Relaxed structures from a DFT study of a recoiling Al atom in AlF3; α-AlF3 structure, bonded to 6 F, 176-atom cell at 0 K, 9° from pointing at a bonded neighbour, on a line that passes 0.3 Å from the F atom 1.8 Å ahead

They can include metastable forms, forms that only their symmetry keeps from distorting, and reference structures, such as a clean host or a free molecule. Many lattices were held, and may come from another functional. Learned potentials proposed many of the starting structures, and made any amorphous part.

A supercell after a recoil (44 Al and 132 F atoms), relaxed in r2SCAN:
176
Lattice="-7.2661 9.7886 4.1584 -4.8441 -11.1869 4.1584 2.422 4.1951 12.4751" pbc="T T T"
F -1.09 -0.921 1.091
Al -2.411 -1.321 2.263
F -1.273 -2.33 3.232
F -1.958 0.14 3.209
F -1.394 2.62 3.234
F -3.813 -6.554 3.276
F -3.832 1.867 3.256
F -4.378 4.327 3.264
F -3.618 -1.687 3.554
Al -4.862 -11.051 4.267
Al -2.386 1.521 4.258
Al -4.803 5.712 4.304
Al -4.795 -2.691 4.353
F -5.207 -9.646 5.313
F -5.792 -7.175 5.302
F -5.821 -3.773 5.326
F -0.378 -1.272 5.346
F -3.361 0.446 5.331
F -5.776 1.205 5.332
F -0.924 1.202 5.291
F -2.805 2.92 5.319
F -8.161 5.342 5.314
F -3.344 5.41 5.311
F -5.233 7.108 5.348
F -3.344 -7.94 5.356
F -2.796 -5.478 5.367
F -5.267 -1.29 5.395
F -7.651 2.888 5.383
F -5.758 4.616 5.365
F -3.427 -3.053 5.459
Al -4.807 -8.262 6.357
Al -7.233 -4.068 6.387
Al -2.36 -4.071 6.417
Al -4.787 0.135 6.379
Al 0.046 0.133 6.359
Al -7.195 4.3 6.4
Al -2.37 4.316 6.358
F -4.37 -6.86 7.399
F -6.235 -5.142 7.423
F -8.67 -4.383 7.406
F -6.776 -2.66 7.416
F -8.644 -0.939 7.427
F -3.8 -0.927 7.449
F -6.225 -0.157 7.431
F -1.394 -0.147 7.402
F -9.191 1.537 7.42
F -4.335 1.537 7.421
F 0.53 1.534 7.372
F -1.37 3.223 7.386
F -8.65 4.016 7.426
F -3.811 4.022 7.383
F -6.745 5.698 7.441
F -1.934 5.729 7.387
F -3.783 7.479 7.405
F -3.782 -4.4 7.465
F -1.932 -2.656 7.463
F -6.222 3.223 7.464
F -6.174 8.196 7.461
Al 0.094 2.942 8.407
Al -4.796 -5.47 8.458
Al -7.209 -1.253 8.451
Al -2.354 -1.219 8.473
Al -9.63 2.93 8.469
Al -4.751 2.939 8.466
Al -7.181 7.106 8.479
F -3.255 2.674 9.439
F -0.355 4.353 9.384
F -5.771 -6.546 9.499
F -3.355 -5.792 9.483
F -5.218 -4.05 9.492
F -8.215 -2.325 9.487
F -10.7 -1.624 9.504
F -5.763 -1.554 9.488
F -0.921 -1.562 9.503
F -7.622 0.139 9.523
F -2.749 0.199 9.523
F -5.714 1.845 9.545
F -0.83 1.838 9.47
F -8.173 2.613 9.494
F 1.528 2.617 9.456
F -5.178 4.327 9.517
F -8.223 6.058 9.508
F -3.368 6.149 9.471
F -5.785 6.779 9.546
F -5.734 10.211 9.508
F -3.351 -2.258 9.563
Al -9.65 -2.659 10.518
Al -4.798 -2.648 10.528
Al -7.189 1.546 10.537
Al -2.238 1.654 10.513
Al -4.729 5.715 10.582
F -1.569 5.529 11.154
F 1.096 4.647 11.404
F -3.78 -7.175 11.524
F -6.258 -2.929 11.512
F -3.731 1.394 11.494
F -1.76 3.045 11.53
F -3.81 -3.716 11.566
F -1.414 -2.955 11.575
F -9.188 -1.245 11.55
F -6.178 0.45 11.617
F -11.076 0.452 11.58
F -1.371 0.511 11.613
F -8.615 1.211 11.584
F 1.034 1.232 11.602
F -6.741 2.923 11.589
F -8.621 4.632 11.572
F -3.717 4.699 11.586
F -6.184 5.396 11.619
F -4.357 7.183 11.58
F -6.299 8.815 11.616
F -3.983 9.663 11.642
F -4.429 -1.233 11.681
Al -4.623 0.334 12.473
Al -2.37 -4.059 12.606
Al -7.191 -4.046 12.571
Al -9.639 0.132 12.591
Al 0.074 0.106 12.632
Al -7.209 4.33 12.626
Al -2.052 4.513 12.638
Al -4.896 8.489 12.684
F -0.517 5.238 13.134
F -5.693 -4.283 13.499
F -3.625 3.182 13.451
F -3.348 -5.13 13.613
F -7.555 -2.556 13.624
F -0.955 -1.007 13.624
F -8.134 -0.193 13.636
F -3.396 -0.192 13.63
F -8.22 3.212 13.616
F -1.036 7.591 13.633
F -2.83 -2.667 13.658
F -5.309 1.345 13.726
F -10.054 1.5 13.657
F -5.891 3.986 13.743
F -7.711 5.719 13.667
F -2.893 5.756 13.667
F -5.809 7.363 13.682
F -3.429 8.247 13.676
F -5.324 9.9 13.71
F -0.318 1.375 13.784
F -1.452 3.427 13.97
Al -4.813 -5.43 14.628
Al -2.361 -1.28 14.698
Al -9.618 2.931 14.673
Al -4.783 2.926 14.679
Al -7.244 7.102 14.713
Al -2.406 7.128 14.689
Al -4.808 11.317 14.704
Al -7.448 -1.289 14.838
F -6.232 -2.266 15.639
F -4.399 -4.02 15.673
F -3.834 -1.564 15.693
F -6.787 0.106 15.688
F -1.943 0.113 15.735
F -8.634 1.842 15.726
F -3.733 1.88 15.71
F -6.197 2.559 15.745
F -9.179 4.341 15.703
F -4.354 4.331 15.723
F -3.845 6.83 15.744
F -6.779 8.518 15.721
F -3.82 10.231 15.745
F -4.348 12.711 15.726
F -6.266 6.029 15.772
Al -4.804 -2.656 16.756
Al -7.221 1.532 16.786
Al -4.798 5.712 16.777
F -5.243 -1.239 17.779
F -8.207 0.403 17.791
F -5.798 1.208 17.815
F -7.67 2.92 17.82
F -5.781 4.616 17.82
F -8.198 5.414 17.803
Al -7.22 4.33 18.858
F -8.634 4.006 19.899
